Simulation summary

OsSi (space group Pm-3m), free-standing 0.76 nm thick (111) film, 9 atomic layers, both faces Si-terminated / r2SCAN meta-GGA (remark: this method missed its lab check on elements' work functions) / Φ: 5.24 eV
F_O defect in a-Ga-Zn-O (Ga/Zn = 1/5), site mean / DD-PBE0 (remark: a learned potential made the glass; not checked against measurements; a lower hop is often missed; one hop doesn't show how mobile it is) / minimum hopping barrier E_b of F in charge state +1: 1.40 eV
MoOBr adsorbed on Mo/Si-terminated tetragonal MoSi2(110) / RPBE//rev-vdW-DF2 (remark: the same calculation in rev-vdW-DF2 missed its lab check on binding energies) / G_ads (harmonic), 10 Pa, 200 °C: -2.64 eV / G_ads (harmonic), 10 Pa, 300 °C: -2.35 eV / G_ads (harmonic), 10 Pa, 400 °C: -2.05 eV
lone rhenium atom on a free-standing one-layer 1H-WS2 membrane with a top-side S vacancy dimer, as adsorbed, incident from above, supercell with 79 atoms in the sheet / HSE06+rVV10 on r²SCAN+rVV10 geometries / highest occupied eigenvalue aligned to the electrostatic vacuum potential on the atom's side: -5.68 eV / LUMO energy referenced to vacuum at the atom-bearing face: -4.33 eV
bare tetragonal SrTiO3(001), SrO-ended, ordered monolayer of the amine C8H19N (R-NH2 → RNH2*, R = octyl), coverage 4.95 molecules nm⁻², 3 per surface cell / BEEF-vdW on rev-vdW-DF2 geometries (remark: this kind of calculation missed its lab check; such changes were mostly too negative) / work function change upon coating (vacuum level shift, no band bending): -0.55 eV
β-Si3N4(0001) with 6.0 NH2 and 6.0 NH per nm², band of the antisymmetric Si-N stretch of N bonded to Hf and two Si (one mode per cell) at the reacting site after the step N-H* + N-HfCl3* → (N)2HfCl2* + HCl (earlier: HfCl4 binds at N-H and loses Cl as HCl), 1.5 nm² cell / r²SCAN+rVV10 (remark: the product may have lower forms) / average length of the stretching bonds: 1.685 Å / Cartesian IFC between the bonded atoms in the bond direction: 21.6 eV/Å²
reaction SiHCl3* → SiHCl2* + Cl* on Ni/Si-terminated NiSi(111) with 1.9 dmap (1-dimethylamino-2-propoxide) per nm² preadsorbed, 1.54 nm² cell, dmap: 1-dimethylamino-2-propoxide / harmonic transition-state theory on RPBE//rev-vdW-DF2 (remark: the layer has a lower arrangement that the search missed; the saddle is mainly another motion than the bond's breaking; the reactant is unbound in this method, so this means little) / log10 k_fwd (s⁻¹) at 200 °C: 0.3 / log10 k_fwd (s⁻¹) at 300 °C: 2.2 / log10 k_fwd (s⁻¹) at 400 °C: 3.6
a-SiO2 with 1.4 free OH/nm², one impact of a neutral 50 eV Ar atom, impact at θ_i = 30°, aimed 1.65 Å off O lying 0.6 Å below the top and 1.90 Å off Si lying 1.2 Å below the top, slab held at 0 K, at the moment of strongest force on the projectile / r²SCAN+rVV10 on r²SCAN geometries (remark: not checked against measurements; one trajectory, not a mean; a learned potential made the glass) / potential energy change ΔE_pot from the resting slab and far-off projectile: 22.18 eV
CH2NH2(ads) → CH2(ads) + NH2(ads) on Al/Cu-terminated θ CuAl2(101) / optB88-vdW//rev-vdW-DF2 (remark: the same calculation in rev-vdW-DF2 missed its lab check) / barrier height from the adsorbed reactant to the transition state: 1.31 eV
amorphous In-Ga-Zn oxide (In:Ga:Zn = 3:1:1), O atom (bonded to 3 In and 1 Ga at 1.85 to 2.59 Å), defect-free, quenched sample 8 / r²SCAN with semicore states (remark: such values missed their lab check; a learned potential made the glass) / NQCC C_Q for ¹⁷O: 3.21 MHz
Nb_3 cluster on monolayer WSe2, putative global minimum, unreacted with the surface / GGA-PBEsol (remark: the same calculation in r2SCAN+rVV10 missed its lab check; the intact adatom is only metastable; a cluster changed between flat and heaped in this method) / E_b/n relative to isolated adatoms (positive = attractive): 2.18 eV / energy cost of splitting off one atom as an isolated adatom: 3.89 eV
the aqueous cleavage of the W-N bond of WO2(OH)-NHWO2OH (a cluster model of the oxidised surface of a nitride of W) by acid hydrolysis with H3O⁺, 3 further explicit waters, etchant at 1 mol/L, hydrolysis / ωB97M-V/SMD//B3LYP-D4 (remark: this method missed its lab check; the change with temperature is unreliable; the metal has fewer neighbors than in many solids, so may react far more easily than its film; the metal may hold too few waters; ωB97M-V's barriers on metals are below measured ones; forms with a further bridge, which can be much lower, were left out) / Gibbs free energy barrier at 80 °C (largest rise from the reactants or any preceding minimum): 43.9 kJ mol⁻¹ / log10 of the per-bond transition state theory rate in s⁻¹ at 80 °C in 1 M etchant: 6.4 / Gibbs free energy barrier at 160 °C (largest rise from the reactants or any preceding minimum): 45.4 kJ mol⁻¹ / log10 of the per-bond transition state theory rate in s⁻¹ at 160 °C in 1 M etchant: 7.5
one N atom replacing one O atom in a-InGaZnO4, O position (host bonds before the defect: Ga 1.92 Å, Zn 2.00 Å, Ga 2.11 Å, In 2.25 Å) / r2SCAN meta-GGA (remark: a learned potential made the glass; not checked against measurements, and a related check on crystals missed; a single hole may be bound too weakly; one site in one model; includes a lasting rearrangement of the glass) / effective electron correlation energy (U): -0.19 eV
zircon-type hafnium silicate, Co_Hf defect, charge -3, spin 1, about C2v symmetry, nucleus: Si with 4 O at 1.60 to 1.64 Å, 3.48 Å from the atom with the most spin, mean of 2 alike / HSE06 hybrid DFT (remark: the isotropic part lacks core polarization) / ²⁹Si A-tensor principal component of least magnitude: -1.05 MHz / median-magnitude eigenvalue of A(²⁹Si): -1.42 MHz / ²⁹Si A-tensor eigenvalue of greatest magnitude: -2.41 MHz
adsorbed GeCl4 on Si(111):H with every surface Si site bearing one H, intact molecule, surface coverage 0.87 nm^-2 / r²SCAN+rVV10 (remark: not checked against measurements) / adsorption energy, negative when adsorption is favourable: -0.28 eV
wz-GaN:Sr,Si with 25% Sr and 25% Si as percentages of all cation sites, σ = 0, single SQS configuration, Ga24Sr12Si12N48 / GGA-PBEsol (remark: the same calculation in r2SCAN+rVV10 missed its lab check) / ε_∞,⊥: 6.13 / out-of-plane optical dielectric constant (parallel to c): 6.18